Formula & System & Method & Remark & Result \\
\hline
Si2H6* → SiH3SiH2* + H* on Ir(111) with 2.5 Me-amd per nm² & 1.61 nm² cell, Me-amd: N,N'-dimethylacetamidinate & harmonic transition-state theory on optB88-vdW//rev-vdW-DF2 & the same calculation in rev-vdW-DF2 missed its lab check on clean surfaces' barriers; the saddle is mainly another motion than the bond's breaking; further bonds break past the saddle & log10 γ (reaction probability per gas-phase collision with the surface, no blocking by the layer, 300 °C) -1.7 \\
the reaction AlH3(N(CH3)3)* → AlH3* + N(CH3)3* on Al/Ir-terminated IrAl(110) precovered with 6.8 Cl per nm² & 1.02 nm² cell & harmonic transition-state theory on RPBE//rev-vdW-DF2 & any barrier to entering the layer is left out; may be too fast, as any rise to the separated fragments isn't counted & log10 γ (reaction probability per gas-phase collision with the surface, no blocking by the layer, 300 °C) 0.0 \\
decomposition of CH3CH2I* into C2H5* and I* over Rh(111) with MeCp preadsorbed at 1.9 × 10¹⁴ cm⁻² & lateral cell area: 1.57 nm² & harmonic transition-state theory on r2SCAN+rVV10//rev-vdW-DF2 & the same calculation in rev-vdW-DF2 missed its lab check on clean surfaces' barriers; any barrier to entering the layer is left out; the slab's lower magnetic state isn't used & log10 γ (reaction probability per gas-phase collision with the surface, no blocking by the layer, 300 °C) 0.0 \\
cleavage of Co(CH2CHCH2)(CO)3* into Co(CH2CHCH)(CO)3* and H* on CoSi(100) with Co/Si termination and 15.4 preadsorbed H per nm² & lateral cell area: 1.56 nm² & harmonic transition-state theory on rev-vdW-DF2 & this method missed its lab check on clean surfaces' barriers; may be too fast, as any rise to the separated fragments isn't counted & log10 γ (reaction probability per gas-phase collision with the surface, no blocking by the layer, 300 °C) -4.9 \\
the reaction MoHCp(CO)3* → MoH(CO)3* + (Cp)* on Mo(110) precovered with 9.1 NH per nm² & 1.75 nm² cell & harmonic transition-state theory on rev-vdW-DF2 & this method missed its lab check on clean surfaces' barriers; the layer has a lower arrangement that the search missed; the barrier may be far too high, as the path may not begin at the reactant's lowest pose; only an estimate, as no saddle converged; may be too fast, as any rise to the separated fragments isn't counted & log10 γ (reaction probability per gas-phase collision with the surface, no blocking by the layer, 300 °C) 0.0 \\
the reaction Si3H8* → SiH3SiH2* + SiH3* on Si-terminated CoSi2(111) precovered with 3.4 acac per nm² & 1.49 nm² cell, acac: acetylacetonate & harmonic transition-state theory on RPBE//rev-vdW-DF2 & the layer has a lower arrangement that the search missed; the barrier may be too low, as DFT didn't follow the whole path & log10 γ (reaction probability per gas-phase collision with the surface, no blocking by the layer, 300 °C) -26.1 \\
CH3CH2OH(ad) → CH2CH2OH(ad) + H(ad) on Cp/Ru(0001) (Cp precoverage 1.9 × 10¹⁴ cm⁻²) & lateral cell area: 1.59 nm² & harmonic transition-state theory on rev-vdW-DF2 & this method missed its lab check on clean surfaces' barriers; any barrier to entering the layer is left out & log10 γ (reaction probability per gas-phase collision with the surface, no blocking by the layer, 300 °C) -4.2 \\
the reaction ScCp3* → Sc(cyclo[CCHCHCHCH])Cp2* + H* on Al/Sc-terminated Al3Sc(111) precovered with 3.4 C2H5 per nm² & 2.03 nm² cell & harmonic transition-state theory on optB88-vdW//rev-vdW-DF2 & the same calculation in rev-vdW-DF2 missed its lab check on clean surfaces' barriers; the surface itself rearranges; the layer rearranges into a higher form than its reference, and a lower one may exist; any barrier to entering the layer is left out; may be too fast, as any rise to the separated fragments isn't counted & log10 γ (reaction probability per gas-phase collision with the surface, no blocking by the layer, 300 °C) -2.9 \\
reaction IrF6* → IrF5* + F* on Si-terminated IrSi(011) (axes b < a < c) precovered with 3.8 N(CH3)2 per nm² & lateral cell area: 1.57 nm² & harmonic transition-state theory on r2SCAN+rVV10//rev-vdW-DF2 & the same calculation in rev-vdW-DF2 missed its lab check on clean surfaces' barriers; the layer rearranges into a higher form than its reference, and a lower one may exist; any barrier to entering the layer is left out; may be too fast, as any rise to the separated fragments isn't counted & log10 γ (reaction probability per gas-phase collision with the surface, no blocking by the layer, 300 °C) 0.0 \\
surface reaction SiHCl3(ad) → SiCl3(ad) + H(ad) on the Si termination of C54-TiSi2(111) in the presence of 10.3 preadsorbed Cl atoms per nm² & lateral cell area: 1.36 nm² & harmonic transition-state theory on RPBE//rev-vdW-DF2 & the layer has a lower arrangement that the search missed; the barrier may be too high, as the path starts above the reactants' lowest state; the surface itself rearranges; counts from the reactant's rearranged layer; the top may be too high, as its layer is in a higher form than the reactant's; may include a further rebuilding of the surface; a lower path, on which other bonds change too, may exist; may be too fast, as any rise to the separated fragments isn't counted & log10 γ (reaction probability per gas-phase collision with the surface, no blocking by the layer, 300 °C) -20.8 \\
fragmentation of adsorbed SiH3Cl into adsorbed SiH3 and one chlorine adatom on the Si-terminated (112) face of tetragonal WSi2 with silicon predeposited at an areal density of 14.5 atoms/nm² & lateral cell area: 1.24 nm² & harmonic transition-state theory on r2SCAN+rVV10//rev-vdW-DF2 & the same calculation in rev-vdW-DF2 missed its lab check on clean surfaces' barriers; the search may have missed a lower arrangement of the layer & log10 of the fraction of gas-phase collisions with the surface that lead to reaction at 300 °C -3.2 \\
reaction SiH3N(CH3)2* → N(CH3)2* + SiH3* on Si-terminated MnP-type RhSi(011) (axes b < a < c) precovered with 3.8 N(CH3)2 per nm² & lateral cell area: 1.58 nm² & harmonic transition-state theory on RPBE//rev-vdW-DF2 & the layer rearranges into a higher form than its reference, and a lower one may exist; any barrier to entering the layer is left out; only an estimate, as no saddle converged; may be too fast, as any rise to the separated fragments isn't counted & log10 γ (reaction probability per gas-phase collision with the surface, no blocking by the layer, 300 °C) -23.9 \\
reaction AlH(CH3)2* → AlH(CH3)* + CH3* on Al-terminated θ-CuAl2(001) precovered with 3.8 (Cp) per nm² & lateral cell area: 1.83 nm² & harmonic transition-state theory on rev-vdW-DF2 & this method missed its lab check on clean surfaces' barriers; the barrier may be far too high, as the path may not begin at the reactant's lowest pose; the saddle has no imaginary mode on a rigid slab; the surface itself rearranges; the layer rearranges into a higher form than its reference, and a lower one may exist; the search may have missed a lower arrangement of the layer & log10 γ (reaction probability per gas-phase collision with the surface, no blocking by the layer, 300 °C) -11.6 \\
HF(ads) → F(ads) + H(ads) on TaSi2(10-12) (Si termination) with 19.6 F nm⁻² preadsorbed & lateral cell area: 1.53 nm² & harmonic transition-state theory on optB88-vdW//rev-vdW-DF2 & the same calculation in rev-vdW-DF2 missed its lab check on clean surfaces' barriers; the layer has a lower arrangement that the search missed; the surface itself rearranges; counts from the reactant's rearranged layer; the top may be too high, as its layer is in a higher form than the reactant's; may include a further rebuilding of the surface; a lower path, on which other bonds change too, may exist & log10 γ (reaction probability per gas-phase collision with the surface, no blocking by the layer, 300 °C) -15.6 \\
SiH3Cl* → SiH3* + Cl* on O-precovered, Si-terminated Mo3Si(110) (17.0 O/nm²) & lateral cell area: 1.35 nm² & harmonic transition-state theory on r2SCAN+rVV10//rev-vdW-DF2 & the same calculation in rev-vdW-DF2 missed its lab check on clean surfaces' barriers; the layer has a lower arrangement that the search missed; the barrier may be too high, as the path starts above the reactants' lowest state; the surface itself rearranges; counts from the reactant's rearranged layer; the top may be too high, as its layer is in a higher form than the reactant's; the search may have missed a lower arrangement of the layer; may include a further rebuilding of the surface & log10 γ (reaction probability per gas-phase collision with the surface, no blocking by the layer, 300 °C) -27.8 \\
cleavage of Si2H6* to 2 SiH3* on Ni/Si-terminated NiSi(111) at 8.6 CO nm⁻² precoverage & lateral cell area: 1.16 nm² & harmonic transition-state theory on r2SCAN+rVV10//rev-vdW-DF2 & the same calculation in rev-vdW-DF2 missed its lab check on clean surfaces' barriers; the saddle has no imaginary mode on a rigid slab; the surface itself rearranges; the layer rearranges into a higher form than its reference, and a lower one may exist; DFT didn't follow the whole path & log10 γ (reaction probability per gas-phase collision with the surface, no blocking by the layer, 300 °C) -19.3 \\
the reaction BH2N(C(CH3)(NCH3))(CH3)* → BHN(C(CH3)(NCH3))(CH3)* + H* on Cu(111) & - & harmonic transition-state theory on rev-vdW-DF2 & this method missed its lab check on barriers & log10 of the fraction of gas-phase collisions with the surface that lead to reaction at 300 °C -1.1 \\
reaction CO* → C* + O* on Si-terminated NbSi2(10-12) precovered with 11.7 O per nm² & lateral cell area: 1.53 nm² & harmonic transition-state theory on optB88-vdW//rev-vdW-DF2 & the same calculation in rev-vdW-DF2 missed its lab check on clean surfaces' barriers; the layer has a lower arrangement that the search missed; the surface itself rearranges; may include a further rebuilding of the surface; any barrier to entering the layer is left out & log10 γ (reaction probability per gas-phase collision with the surface, no blocking by the layer, 300 °C) 0.0 \\
the reaction Si3H8* → SiH3SiH2SiH2* + H* on Ru/Si-terminated CsCl-type RuSi(110) precovered with 2.1 tmm per nm² & 0.97 nm² cell, tmm: trimethylenemethane & harmonic transition-state theory on rev-vdW-DF2 & this method missed its lab check on clean surfaces' barriers & log10 γ (reaction probability per gas-phase collision with the surface, no blocking by the layer, 300 °C) 0.0 \\